* MgCdZnO3 (Imm2): GGA-PBE ΔEf -1.68 eV atom⁻¹
* ReSSe (R3m): optB88-vdW (remark: doubtful: it includes the strain energy of another functional's geometry) ΔEf -0.23 eV atom⁻¹
* In2GaSb3 (P-3m1): GGA-PBEsol ΔEf 0.02 eV atom⁻¹
* GdInGa2O6 (Cm): MACE-MPA-0 (machine-learned potential) ΔEf -2.24 eV atom⁻¹
* Li2Be2CS (P4mm): PBE+D3(BJ) ΔEf -0.50 eV atom⁻¹
* Sc2TaNbO8 (C2): MACE-MPA-0 (machine-learned potential) ΔEf -3.24 eV atom⁻¹
* CaMgB8 (Pmn21): GGA-PBE ΔEf -0.21 eV atom⁻¹
* Si3C2Ge (P3m1): DFT-LDA (remark: doubtful: it includes the strain energy of another functional's geometry) ΔEf 0.18 eV atom⁻¹
* Tl2Ge2Cl3Br3 (P-4m2): DFT-LDA (remark: doubtful: it includes the strain energy of another functional's geometry) ΔEf -0.91 eV atom⁻¹
* Cd4Zn2S3Se3 (P3m1): GGA-PBE (remark: doubtful: it includes the strain energy of another functional's geometry) ΔEf -0.67 eV atom⁻¹
* BiSbS3 (Cm): DFT-LDA ΔEf -0.31 eV atom⁻¹
* Cd2SeTe (P-4m2): revPBE ΔEf -0.55 eV atom⁻¹
* InBPAs (Pmm2): GGA-PBEsol ΔEf 0.12 eV atom⁻¹
* Li2MnF6 (P-31c): r2SCAN meta-GGA (remark: doubtful: it includes the strain energy of another functional's geometry) ΔEf -2.94 eV atom⁻¹
* rock-salt LaTe (Fm-3m): r2SCAN meta-GGA ΔEf -1.83 eV atom⁻¹; vs observed: formation enthalpy = -279.2 kJ/mol (298 K, Knudsen effusion mass spectrometry)
* zinc-blende InSb (F-43m): SCAN (remark: doubtful: it includes the strain energy of another functional's geometry) ΔEf -0.17 eV atom⁻¹; vs observed: formation enthalpy = -30.5 kJ/mol (zincblende, 300 K)
* NaAu5 (P6/mmm): r2SCAN meta-GGA ΔEf -0.22 eV atom⁻¹
* Zr2Nb3N5 (I4/mmm): GGA-PBE (remark: doubtful: it includes the strain energy of another functional's geometry) ΔEf -1.28 eV atom⁻¹
* Al5P3As2 (I-4m2): PET-OMat-S (machine-learned potential) ΔEf -0.56 eV atom⁻¹
* V3Co3SnGeSi2 (Pm): r2SCAN meta-GGA (remark: doubtful: it includes the strain energy of another functional's geometry) ΔEf -0.21 eV atom⁻¹
* Ge2ZrSiO6 (Pmm2): DFT-LDA (remark: doubtful: it includes the strain energy of another functional's geometry) ΔEf -2.41 eV atom⁻¹
* In2Sb2S3Te3 (Cm): LAK (remark: doubtful: it includes the strain energy of another functional's geometry) ΔEf -0.25 eV atom⁻¹
* Al4AsP3 (P-43m): GGA-PBE ΔEf -0.59 eV atom⁻¹
* CoNiGeSi (Pmm2): GGA-PBEsol ΔEf -0.37 eV atom⁻¹